[HSE06 band edges on the r²SCAN+rVV10 line-up] a shorted capacitor of tetragonal (P4mm) PbTiO3 (001) between Pt(001) electrodes, 17 cation planes thick, ending in PbO, fcc Pt strained to fit the film, abrupt single-domain model, with Ba in place of all the outermost cations at its top interface, polarized toward the top interface (remark: this method missed its lab check; carriers spilled into the film in r2SCAN+rVV10, so barriers and fields reflect a pinned band edge, not the interface): electron barrier (interface that the polarization points away from) = 1.64 eV, electron barrier (interface that the polarization points toward) = 0.40 eV, hole barrier (interface that the polarization points away from) = 1.25 eV, hole barrier (interface that the polarization points toward) = 2.49 eV
[PBEsol with a finer k-mesh on r²SCAN+rVV10 geometries] ferroelectric Pca2_1 Hf0.5Zr0.5O2(001) film sandwiched between Mo(110) electrodes under short-circuit conditions, 8 cation planes thick, ordered alloy, bcc Mo strained to fit the film, abrupt single-domain model, polarization relative to cubic fluorite, Ta replacing the metal in the top electrode's first plane, P pointing away from the top interface (remark: the same calculation in HSE06 missed its lab check): electron barrier (interface that the polarization points away from) = 1.10 eV, electron barrier (interface that the polarization points toward) = 1.29 eV, hole barrier (interface that the polarization points away from) = 2.95 eV, hole barrier (interface that the polarization points toward) = 2.75 eV
[PBEsol on r²SCAN+rVV10 geometries] short-circuited Ta(110)/wurtzite Zn0.67Mg0.33O(0001)/Ta(110) capacitor, film of 8 cation monolayers, minority cations ordered in zigzag chains, bcc Ta strained in-plane to the film, single-domain (remark: the same calculation in HSE06 missed its lab check; an interface reacted; carriers spilled into the film in r2SCAN+rVV10, so barriers and fields reflect a pinned band edge, not the interface): electron barrier (interface that the polarization points away from) = -0.48 eV, electron barrier (interface that the polarization points toward) = -0.44 eV, hole barrier (interface that the polarization points away from) = 2.11 eV, hole barrier (interface that the polarization points toward) = 2.07 eV
[HSE06 band edges on the r²SCAN+rVV10 line-up] a shorted capacitor of polar (Pca21) HfO2 (111) between Au(111) electrodes, 6 cation planes thick, fcc Au strained to fit the film, abrupt single-domain model, polarization counted from cubic fluorite (remark: this method missed its lab check; the electrode is strained by up to 7.7%; an electrode reconstructed): electron barrier (interface that the polarization points away from) = 3.01 eV, electron barrier (interface that the polarization points toward) = 2.46 eV, hole barrier (interface that the polarization points away from) = 3.10 eV, hole barrier (interface that the polarization points toward) = 3.66 eV
[RPBE on r²SCAN+rVV10 geometries] a shorted capacitor of polar (Pca21) ZrO2 (001) between Mo(110) electrodes, 8 cation planes thick, bcc Mo strained to fit the film, abrupt single-domain model, polarization counted from cubic fluorite, with 1/2 F added for each outermost cation at its top interface, polarized away from the top interface (remark: the same calculation in HSE06 missed its lab check): electron barrier (interface that the polarization points away from) = 1.27 eV, electron barrier (interface that the polarization points toward) = 1.24 eV, hole barrier (interface that the polarization points away from) = 2.69 eV, hole barrier (interface that the polarization points toward) = 2.71 eV
[PBEsol with a finer k-mesh on r²SCAN+rVV10 geometries] ferroelectric Pca2_1 Hf0.5Zr0.5O2(001) film sandwiched between Ti-terminated TiN(111) electrodes under short-circuit conditions, N = 8 cation planes, ordered alloy, strained rock-salt TiN fitted to the film, atomically sharp single-domain model, polarization referenced to cubic fluorite, Pt replacing the electrode metal in the plane touching the top interface, polarization directed away from the top interface (remark: the same calculation in HSE06 missed its lab check; an electrode reconstructed; the film became distorted at an interface): electron barrier (interface that the polarization points away from) = 2.30 eV, electron barrier (interface that the polarization points toward) = 0.44 eV, hole barrier (interface that the polarization points away from) = 1.71 eV, hole barrier (interface that the polarization points toward) = 3.57 eV
[HSE06 band edges on the r²SCAN+rVV10 line-up] a shorted capacitor of polar (Pca21) HfO2 (001) between Mo(110) electrodes, 8 cation planes thick, bcc Mo strained to fit the film, abrupt single-domain model, polarization counted from cubic fluorite, with 1/2 O removed and 1/2 N added for each outermost cation at its top interface, polarized away from the top interface (remark: this method missed its lab check): electron barrier (interface that the polarization points away from) = 2.52 eV, electron barrier (interface that the polarization points toward) = 2.79 eV, hole barrier (interface that the polarization points away from) = 3.63 eV, hole barrier (interface that the polarization points toward) = 3.36 eV
[HSE06 band edges on the r²SCAN+rVV10 line-up] ferroelectric Pca2_1 HfO2(001) film sandwiched between Ti-terminated TiN(111) electrodes under short-circuit conditions, 8 cation planes thick, rock-salt TiN strained to fit the film, abrupt single-domain model, polarization counted from cubic fluorite, with 1 O removed for each outermost cation at its top interface, polarized away from the top interface (remark: this method missed its lab check): electron barrier (interface that the polarization points away from) = 1.79 eV, electron barrier (interface that the polarization points toward) = 1.73 eV, hole barrier (interface that the polarization points away from) = 4.35 eV, hole barrier (interface that the polarization points toward) = 4.41 eV
[HSE06 band edges on the r²SCAN+rVV10 line-up] (001)-oriented ferroelectric PbZr0.5Ti0.5O3 film (P4mm) sandwiched between short-circuited TiC(001) electrodes, 17 cation planes thick, ending in PbO, ordered alloy, rock-salt TiC strained to fit the film, abrupt single-domain model (remark: this method missed its lab check; the electrode is strained by up to 7.7%; a band edge is near the Fermi level in r2SCAN+rVV10, so carriers may spill into the film): electron barrier (interface that the polarization points away from) = 1.74 eV, electron barrier (interface that the polarization points toward) = 0.32 eV, hole barrier (interface that the polarization points away from) = 1.82 eV, hole barrier (interface that the polarization points toward) = 3.23 eV
[PBEsol on r²SCAN+rVV10 geometries] T-phase (P4mm) BaTiO3 (001) layer between two grounded Pt (001) contacts, BaO-terminated film, 17 cation planes, fcc Pt electrodes clamped to the film lattice, abrupt monodomain model, top interface with a full layer of Sr on the outermost cation sites, polarization pointing into the bottom interface (remark: the same calculation in HSE06 missed its lab check): electron barrier (interface that the polarization points away from) = 0.74 eV, electron barrier (interface that the polarization points toward) = 0.96 eV, hole barrier (interface that the polarization points away from) = 1.09 eV, hole barrier (interface that the polarization points toward) = 0.87 eV
[PBEsol with a finer k-mesh on r²SCAN+rVV10 geometries] metal-ferroelectric-metal stack of (111)-oriented Pca2_1 Hf0.5Zr0.5O2 and Pt(111) electrodes at zero bias, 6 cation planes thick, ordered alloy, fcc Pt strained to fit the film, abrupt single-domain model, polarization counted from cubic fluorite, with Ta in place of all the outermost cations and 1/2 O added for each outermost cation at its top interface, polarized toward the top interface (remark: the same calculation in HSE06 missed its lab check; an electrode reconstructed): electron barrier (interface that the polarization points away from) = 2.00 eV, electron barrier (interface that the polarization points toward) = 1.79 eV, hole barrier (interface that the polarization points away from) = 2.01 eV, hole barrier (interface that the polarization points toward) = 2.23 eV
[PBEsol on r²SCAN+rVV10 geometries] ferroelectric Pca2_1 Hf0.5Zr0.5O2(111) film sandwiched between Ru(0001) electrodes under short-circuit conditions, 6 cation planes thick, ordered alloy, hcp Ru strained to fit the film, abrupt single-domain model, polarization counted from cubic fluorite, with Zn in place of all the outermost cations and 1 O removed for each outermost cation at its top interface, polarized away from the top interface (remark: the same calculation in HSE06 missed its lab check): electron barrier (interface that the polarization points away from) = 2.60 eV, electron barrier (interface that the polarization points toward) = 1.69 eV, hole barrier (interface that the polarization points away from) = 1.41 eV, hole barrier (interface that the polarization points toward) = 2.31 eV